Computed values

DFT (r2SCAN) run on Sc3AlO6 in Cmc21, at 300 K finished: median mean free path of heat-carrying phonons = 18 nm, v_median of heat-carrying phonons = 4.2 km s⁻¹, thermal-conductivity-weighted median phonon lifetime = 3.2 ps
DFT (r2SCAN) run on beta′-MoO3 in P21/c, at 300 K finished: median mean free path of heat-carrying phonons = 8.7 nm, v_median of heat-carrying phonons = 3.0 km s⁻¹, thermal-conductivity-weighted median phonon lifetime = 2.8 ps
DFT (r2SCAN) run on Sr2ZrSnO6 in P21/c, at 600 K finished: median mean free path of heat-carrying phonons = 14 nm, v_median of heat-carrying phonons = 3.2 km s⁻¹, thermal-conductivity-weighted median phonon lifetime = 4.1 ps
DFT (r2SCAN) run on BaBi2Ga2O7 in C2, at 300 K finished: median mean free path of heat-carrying phonons = 18 nm, v_median of heat-carrying phonons = 1.7 km s⁻¹, thermal-conductivity-weighted median phonon lifetime = 11 ps